When tetragonal ordered Si$_{0.5}$Ge$_{0.5}$C [P$\bar{4}$m2, No. 115] is calculated with GFN1-xTB (tight binding), the energy of mixing from SiC and GeC in the F-43m structure is -76.67 meV/atom.